DFT results

When gaseous SeMeCl (name: chloro(methyl)selenium) is calculated with ωB97X-D3(BJ), the Se–C distance is 1.930 Å, the Se–Cl distance is 2.159 Å and the C-Se-Cl bond angle is 97 °.

We ran PBE0-D3(BJ) on gaseous Se(tBu)Cl and found that its Se-C bond distance, center to ligand is 1.979 Å, its Se-Cl bond distance, center to ligand is 2.164 Å, its IAO net atomic charge on the central selenium atom is 0.21 e and its net Bader charge on the Se center is 0.34 e.

When gaseous SeMeBr is calculated with PBE0-D3(BJ), the Se-C bond distance, center to ligand is 1.935 Å, the Se-Br bond distance, center to ligand is 2.313 Å, the IAO net atomic charge on the central selenium atom is 0.20 e and the net Bader charge on the Se center is 0.28 e.